Simulation summary

When ZB Al₀.₈₃Sc₀.₁₇N containing 16.7% indium (cation basis) (stress-free, one quasi-random Al32Sc8In8N48 cell) is calculated with r2SCAN+rVV10 (remark: not checked against measurements), the energy relative to the wurtzite phase is 61.2 meV per formula unit.
When a Ga atom (neighbours O at 1.81, 1.82 and 1.83 Å; nearest metal In at 3.14 Å; 1.89 Å from the defect) at an O vacancy (charge +1; the missing O was bonded to 2 In and 1 Ga; nearest metals Ga at 1.9 Å, In at 2.0 Å, In at 2.5 Å, Ga at 3.3 Å and In at 3.7 Å) in a-InGaZnO₄ (low density, 4.75 g/cc) is calculated with r²SCAN (remark: not checked against measurements; a learned potential made the glass; this method's Ga and In couplings were 30 to 70% too small in two measured radicals; the isotropic part lacks core polarization; this form is never the stable one in HSE06), the ⁶⁹Ga isotropic hyperfine coupling constant is 497 MHz, the principal hyperfine parameter Aii(⁶⁹Ga), smallest by absolute value is 456 MHz, the ⁶⁹Ga hyperfine principal value (intermediate in magnitude) is 457 MHz and the largest-magnitude principal value of the ⁶⁹Ga hyperfine tensor is 577 MHz.
When a Ga atom (neighbours O at 1.83, 1.85, 1.86 and 1.94 Å; nearest metal Zn at 2.87 Å; 4.58 Å from the defect) at an O vacancy (charge +1; the missing O was bonded to 1 In, 1 Ga and 2 Zn; nearest metals Zn at 1.8 Å, Ga at 1.9 Å, In at 2.2 Å, Zn at 2.4 Å and In at 3.4 Å) in In-Ga-Zn oxide (amorphous, 1:1:2 metal atomic ratio) is calculated with r²SCAN (remark: not checked against measurements; a learned potential made the glass; it may ionize in a larger cell; this method's Ga and In couplings were 30 to 70% too small in two measured radicals; the isotropic part lacks core polarization; this form is never the stable one in HSE06), the ⁶⁹Ga isotropic hyperfine coupling constant is 117 MHz, the principal hyperfine parameter Aii(⁶⁹Ga), smallest by absolute value is 114 MHz, the ⁶⁹Ga hyperfine principal value (intermediate in magnitude) is 114 MHz and the largest-magnitude principal value of the ⁶⁹Ga hyperfine tensor is 122 MHz.
When the reaction Si-H* + SiHCl3 → Si-SiHCl2* + HCl on silicon (100) surface, 2×1 dimer reconstruction, with one hydrogen atom on each dimer atom (1.18 nm² cell, gas at 10 Pa) is calculated with transition-state theory on HSE06-D3(BJ)//r2SCAN+rVV10 (remark: r2SCAN+rVV10 missed its lab check on sticking probabilities; with estimated vibrations), the log10 k_fwd (k_fwd in s⁻¹, adsorbed reactant) at 250 °C is -5.4.
When the polar dissociation of an isolated MoCl₃Br₂ molecule to MoCl₃Br⁺ and Br⁻ by electron impact is calculated with ωB97M-V//ωB97X-D3(BJ) (remark: not checked against measurements), the thermochemical threshold at 0 K is 6.63 eV.
When a single gas-phase pair of neutral In and Ba atoms (lowest electronic state found, spin-unrestricted) is calculated with scalar-relativistic r2SCAN, the net number of unpaired electrons at 0.35 Å is 3, the net number of unpaired electrons at 0.4 Å is 1, the net number of unpaired electrons at 0.45 Å is 1, the net number of unpaired electrons at 0.5 Å is 1, the net number of unpaired electrons at 0.7 Å is 1 and the net number of unpaired electrons at 0.8 Å is 3.
We ran RPBE//PBE0-D3(BJ) on the gas-phase reaction AlH2(EtCp) → AlH2(cyclo[C(CH2)CHCHCHCH]) + CH3 (remark: not checked against measurements) and found that its reaction enthalpy at 298 K is 263.9 kJ/mol.
When the Σ99 (771)[1-10] symmetric tilt grain boundary in diamond-cubic Ge is calculated with GGA-PBEsol (remark: not checked against measurements; a lower structure may exist; may depend on the cell's size), the work of separation (W_sep) is 1.81 J m⁻².
When Co(acac)2 adsorbed on Al/Co-terminated CoAl(110) precovered with 5.0 CH3 per nm² (1.6 nm² cell, acac: acetylacetonate) is calculated with RPBE//rev-vdW-DF2 (remark: the same calculation in rev-vdW-DF2 missed its lab check on clean surfaces; it binds differently on the clean surface), the change in E_ads with respect to the pristine surface (positive = less strongly bound) is -0.21 eV.
We ran rev-vdW-DF2//r2SCAN+rVV10 on the reaction 1/2 Cl2(g) → Cl(surface) on initially unpassivated molybdenum (110) surface with chlorine adsorbed to an areal density of 10.7 atoms/nm² (0.84 nm² cell) (remark: r2SCAN+rVV10 missed its lab check) and found that its average reaction energy from zero to this coverage is -2.50 eV and its mean differential reaction energy over the coverage step from 7.2 per nm² to this coverage is -1.73 eV.
When antipolar orthorhombic (Pbca) ZrO2 with Al on 6.25% of the cation sites, Y on 6.25% of the cation sites and compensating vacancies on 3.12% of the O sites (stress-free, one quasi-random Zr28Al2Y2O62 cell) is calculated with GGA-PBEsol (remark: not checked against measurements), the calculated energy gap (counting any defect levels) is 3.7 eV.
We ran r2SCAN-D4/SMD//B3LYP-D4 with no outer waters on the aqueous conversion of [Hf(HO2)(OH)(H2O)5]²⁺ (distorted dodecahedral, singlet, ligand bound by 1 O and 1 OH, protonated at coordinated O) to [Hf(O2)(H2O)5]²⁺ (pentagonal bipyramidal, singlet, ligand bound by 2 O) (balanced by liquid water; ligand, in any protonation state: peroxide) (remark: not checked against measurements) and found that its ΔG°(25 °C) is 3.9 kJ/mol.